Computed values

DFT (LDA) gives a neutral Sc vacancy in InScO3 in R3m (35 atoms/cell) a total spin magnetic moment of the cell of 3 μB and a maximum spin magnetic moment on a single atom of 0.681 μB.
DFT (r2SCAN) predicts that As on the S site (site 4 of 6) in HfSnS3Se in P3m1 (sublattice concentration 1/18) (remark: doubtful: the moment doesn't fit the electron count, so bands are partly filled on this k-mesh) has a total spin magnetic moment of the cell of 0.822 μB and a maximum spin magnetic moment on a single atom of 0.285 μB.
DFT-PBEsol gives F substituting for O (5-fold site) in Li2SrTa2O7 in I4/mmm (1 in 14) (remark: doubtful) a total spin magnetic moment of the cell of 0.246 μB and a maximum spin magnetic moment on a single atom of 0.038 μB.
DFT (r2SCAN) gives a neutral Al antisite on the Fe site in FeAlF6 in P-31c (48 atoms/cell) a total spin magnetic moment of the cell of 25 μB and a maximum spin magnetic moment on a single atom of 4.207 μB.
BEEF-vdW predicts that Ag on the Zn site (site 2 of 3) in modified spinel zinc silicate (sublattice concentration 1/8) has a total spin magnetic moment of the cell of 0.999 μB and a maximum spin magnetic moment on a single atom of 0.428 μB.
DFT (r2SCAN) predicts that Pb on the Bi site in a sheet of SiBiTe3 (sublattice concentration 1/6) (remark: doubtful) has a total spin magnetic moment of the cell of 0.500 μB and a maximum spin magnetic moment on a single atom of 0.032 μB.
DFT (r2SCAN) gives N substituting for O (site 1 of 2) in SrZnO2 in Pna21 (1 in 16) a total spin magnetic moment of the cell of 1 μB and a maximum spin magnetic moment on a single atom of 0.691 μB.
r2SCAN+D3(BJ)-ATM gives a neutral Hg vacancy (site 2 of 2) in Cd4Hg2SSe5 in R3 (24 atoms/cell) (remark: doubtful: the moment doesn't fit the electron count, so bands are partly filled on this k-mesh) a total spin magnetic moment of the cell of 1.454 μB and a maximum spin magnetic moment on a single atom of 0.200 μB.
DFT (LDA) gives O substituting for F (site 2 of 3) in CsY2F7 in Cmmm (1 in 21) a total spin magnetic moment of the cell of 1 μB and a maximum spin magnetic moment on a single atom of 0.974 μB.
DFT (r2SCAN) gives Zr on the Nb site in defect pyrochlore potassium niobate (sublattice concentration 1/8) a total spin magnetic moment of the cell of 1 μB and a maximum spin magnetic moment on a single atom of 0.062 μB.
DFT (r2SCAN) gives Au on the Hg site in CdHgS2 in R-3m (sublattice concentration 1/7) (remark: doubtful) a total spin magnetic moment of the cell of 0.333 μB and a maximum spin magnetic moment on a single atom of 0.046 μB.
mTASK gives Ag on the W site in hexagonal tungsten trioxide in P6/mmm (sublattice concentration 1/6) (remark: doubtful: the moment doesn't fit the electron count, so bands are partly filled on this k-mesh) a total spin magnetic moment of the cell of 1.21 μB and a maximum spin magnetic moment on a single atom of 0.125 μB.
EV93 predicts that a neutral O vacancy (next to 6 Ba) in Ba3CrO5 in I4/mcm (36 atoms/cell) has a total spin magnetic moment of the cell of 10.01 μB and a maximum spin magnetic moment on a single atom of 1.944 μB.
MS1 predicts that Bi on the Se site in MgZn5S5Se in P3m1 (sublattice concentration 1/4) (remark: doubtful: the moment doesn't fit the electron count, so bands are partly filled on this k-mesh) has a total spin magnetic moment of the cell of 0.556 μB and a maximum spin magnetic moment on a single atom of 0.158 μB.
BLYP predicts that Rh on the Cu site in triclinic copper tungstate (sublattice concentration 1/4) (remark: not the ground state; doubtful: the moment doesn't fit the electron count, so bands are partly filled on this k-mesh) has a total spin magnetic moment of the cell of 1.356 μB and a maximum spin magnetic moment on a single atom of 0.442 μB.
DFT (r2SCAN) gives P on the O site (site 4 of 4) in RbSO4F in P-1 (sublattice concentration 1/16) a total spin magnetic moment of the cell of 1 μB and a maximum spin magnetic moment on a single atom of 0.209 μB.
DFT (r2SCAN) gives Na on the Ca site in CsCaHF2 in P4/mmm (sublattice concentration 1/6) a total spin magnetic moment of the cell of 1 μB and a maximum spin magnetic moment on a single atom of 0.252 μB.
PBEsol+U gives vanadium on the U site in cesium uranate in I4/mmm (sublattice concentration 1/5) a total spin magnetic moment of the cell of 0.947 μB and a maximum spin magnetic moment on a single atom of 0.097 μB.
DFT-PBEsol predicts that a neutral Sn vacancy (site 3 of 6) in Sn6GeSi5 in P3m1 (36-atom cell) (remark: doubtful) has a total spin magnetic moment of the cell of 0.189 μB and a maximum spin magnetic moment on a single atom of 0.019 μB.
r2SCAN+rVV10 predicts that Fe on the Sn site in strontium orthostannate in Cmce (sublattice concentration 1/4) has a total spin magnetic moment of the cell of 4 μB and a maximum spin magnetic moment on a single atom of 3.309 μB.
vdW-DF-C09 predicts that neutral interstitial Hf in HfVBr6 in P-31m (24 atoms/cell) has a total spin magnetic moment of the cell of 8.926 μB and a maximum spin magnetic moment on a single atom of 2.387 μB.
DFT (r2SCAN) gives a neutral La vacancy in La2ScFeO6 in P-1 (30 atoms/cell) (remark: not the ground state; doubtful) a total spin magnetic moment of the cell of 12 μB.
hybrid DFT (HSE06) gives a neutral Ca vacancy in Ca2CrTaO6 in C2/m (40 atoms/cell) (remark: not the ground state) a total spin magnetic moment of the cell of 10 μB and a maximum spin magnetic moment on a single atom of 2.507 μB.
DFT-PBEsol gives Sb on the Se site in AgZn2AlSe4 in I-42m (sublattice concentration 1/16) (remark: doubtful) a total spin magnetic moment of the cell of 0.332 μB and a maximum spin magnetic moment on a single atom of 0.068 μB.